Simulation summary

crystal; case; theory; remark; log10 of the equilibrium fractional coverage by the intact molecule at 250 °C, ignoring reactions
α-cristobalite SiO2(101) with 4.9 single silanols per nm²; butanethiol adsorbed, 1.63 nm² cell, gas at 10 Pa; transition-state theory on r2SCAN+rVV10; not checked against measurements; -7.4